DFT results

compound & system & functional & largest F–Ge–O bond angle [deg] \\
\hline
gaseous GeF4(OH2) & name: aquatetrafluorogermanium & ωB97X-D3(BJ) & 177 \\